Computed values

## dissociation of NbOCl3 into NbOCl2 and Cl in the gas phase
PBE0-D3(BJ)//ωB97X-D3(BJ) results
remark: not checked against measurements
bond dissociation energy (BDE) at 0 K: 4.47 eV

## dissociation of TaCl2I into TaClI and Cl in the gas phase
CCSD(T)//ωB97X-D3(BJ) results
remark: not checked against measurements; a ground state's spin is unsure
bond dissociation energy (BDE) at 0 K: 4.73 eV

## gas-phase dissociation MoEt → Mo + C2H5
ωB97M-V//ωB97X-D3(BJ) results
remark: not checked against measurements
bond dissociation energy (BDE) at 0 K: 1.82 eV

## gas-phase dissociation Zn(Me-amd)2 → Zn(Me-amd) + Me-amd, Me-amd: N,N'-dimethylacetamidinato
PBE0-D3(BJ)//ωB97X-D3(BJ) results
remark: not checked against measurements
bond dissociation energy (BDE) at 0 K: 3.57 eV

## gas-phase dissociation Ta(NtBu)(NEt2)3 → Ta(NEt2)3 + NtBu
ωB97M-V//ωB97X-D3(BJ) results
remark: not checked against measurements
bond dissociation energy (BDE) at 0 K: 6.22 eV

## MnCl(CO)5 → MnCl(CO)4 + CO (gas phase)
ωB97M-V//ωB97X-D3(BJ) results
remark: not checked against measurements
bond dissociation energy (BDE) at 0 K: 1.07 eV

## dissociation of RuO2(OH) into RuO(OH) and O in the gas phase
ωB97M-V//ωB97X-D3(BJ) results
remark: not checked against measurements; unsure, as CCSD(T) disagrees; a ground state's spin is unsure
bond dissociation energy (BDE) at 0 K: 4.37 eV

## the gas-phase dissociation GaH(NH3) → GaH + NH3
CCSD(T)//ωB97X-D3(BJ) results
remark: not checked against measurements
bond dissociation energy (BDE) at 0 K: 0.36 eV

## gas-phase dissociation AlMe2(nBu) → AlMe(nBu) + CH3
r2SCAN-D4//ωB97X-D3(BJ) results
remark: not checked against measurements
bond dissociation energy (BDE) at 0 K: 3.26 eV

## Ru(C6H6)(C4H6) → Ru(C4H6) + C6H6 (gas phase), ligand: butadiene
ωB97M-V//ωB97X-D3(BJ) results
remark: not checked against measurements
bond dissociation energy (BDE) at 0 K: 2.95 eV

## gas-phase dissociation MoO2Cl(NEtMe) → MoOCl(NEtMe) + O
PBE0-D3(BJ)//ωB97X-D3(BJ) results
remark: not checked against measurements; a ground state's spin is unsure
bond dissociation energy (BDE) at 0 K: 6.33 eV

## dissociation of InH(NH2)2 into In(NH2)2 and H in the gas phase
CCSD(T)//ωB97X-D3(BJ) results
remark: not checked against measurements
bond dissociation energy (BDE) at 0 K: 3.05 eV

## gas-phase reaction Co(allyl) → Co + allyl
CCSD(T)//ωB97X-D3(BJ) results
remark: not checked against measurements
bond dissociation energy (BDE) at 0 K: 2.17 eV

## Mo(CO)3(PF3) → Mo(CO)3 + PF3 (gas phase)
B2GP-PLYP-D3(BJ)//ωB97X-D3(BJ) results
remark: not checked against measurements
bond dissociation energy (BDE) at 0 K: 1.56 eV

## dissociation of SiI4 into SiI3 and I in the gas phase
ωB97M-V//ωB97X-D3(BJ) results
remark: not checked against measurements
bond dissociation energy (BDE) at 0 K: 2.78 eV

## AlH2(OSiH3) → AlH2 + SiH3O (gas phase)
B2GP-PLYP-D3(BJ)//ωB97X-D3(BJ) results
remark: not checked against measurements
bond dissociation energy (BDE) at 0 K: 5.89 eV

## the gas-phase dissociation Ti(NH2)4 → Ti(NH2)3 + NH2
ωB97M-V//ωB97X-D3(BJ) results
remark: not checked against measurements
bond dissociation energy (BDE) at 0 K: 3.52 eV

## gas-phase dissociation HfMeCl3 → HfMeCl2 + Cl
B2GP-PLYP-D3(BJ)//ωB97X-D3(BJ) results
remark: not checked against measurements
bond dissociation energy (BDE) at 0 K: 5.45 eV

## gas-phase dissociation AsCl2(SMe) → AsCl2 + SMe
ωB97M-V//ωB97X-D3(BJ) results
remark: not checked against measurements
bond dissociation energy (BDE) at 0 K: 2.46 eV

## splitting of VS(g) into atomic vanadium and atomic sulfur
B2GP-PLYP-D3(BJ)//ωB97X-D3(BJ) results
remark: not checked against measurements; a ground state's spin is unsure
bond dissociation energy (BDE) at 0 K: 4.12 eV

## dissociation of SiHClBrI into SiHClI and Br in the gas phase
B2GP-PLYP-D3(BJ)//ωB97X-D3(BJ) results
remark: not checked against measurements
bond dissociation energy (BDE) at 0 K: 3.81 eV

## gas-phase dissociation Ti(SiH3)(OMe)3 → Ti(OMe)3 + SiH3
r2SCAN-D4//ωB97X-D3(BJ) results
remark: not checked against measurements
bond dissociation energy (BDE) at 0 K: 2.10 eV

## the gas-phase dissociation GaF(OH)2 → GaF(OH) + OH
PBE0-D3(BJ)//ωB97X-D3(BJ) results
remark: not checked against measurements
bond dissociation energy (BDE) at 0 K: 4.12 eV

## AlH(NCO) → AlH + NCO (gas phase)
B2GP-PLYP-D3(BJ)//ωB97X-D3(BJ) results
remark: not checked against measurements
bond dissociation energy (BDE) at 0 K: 3.97 eV

## gas-phase dissociation Se(SiMe3)F → Se(SiMe3) + F
PBE0-D3(BJ)//ωB97X-D3(BJ) results
remark: not checked against measurements
bond dissociation energy (BDE) at 0 K: 3.24 eV

## dissociation of AlOCl into AlO and Cl in the gas phase
ωB97M-V//ωB97X-D3(BJ) results
remark: not checked against measurements
bond dissociation energy (BDE) at 0 K: 4.37 eV

## gas-phase dissociation BCl3(py) → BCl3 + pyridine, py: pyridine
ωB97M-V//ωB97X-D3(BJ) results
remark: not checked against measurements
bond dissociation energy (BDE) at 0 K: 1.13 eV

## dissociation of Rh(O)H2 into Rh(O)H and H in the gas phase
PBE0-D3(BJ)//ωB97X-D3(BJ) results
remark: not checked against measurements
bond dissociation energy (BDE) at 0 K: 2.39 eV

## gas-phase dissociation ZnEt(nBu) → ZnEt + nBu
B2GP-PLYP-D3(BJ)//ωB97X-D3(BJ) results
remark: not checked against measurements
bond dissociation energy (BDE) at 0 K: 2.81 eV

## Co(OAc)2 → Co(OAc) + OAc (gas phase)
ωB97M-V//ωB97X-D3(BJ) results
remark: not checked against measurements
bond dissociation energy (BDE) at 0 K: 4.88 eV

## dissociation of SnHBr2 into SnHBr and Br in the gas phase
r2SCAN-D4//ωB97X-D3(BJ) results
remark: not checked against measurements
bond dissociation energy (BDE) at 0 K: 2.16 eV

## gas-phase dissociation InCl(NMe2) → InCl + NMe2
PBE0-D3(BJ)//ωB97X-D3(BJ) results
remark: not checked against measurements
bond dissociation energy (BDE) at 0 K: 0.53 eV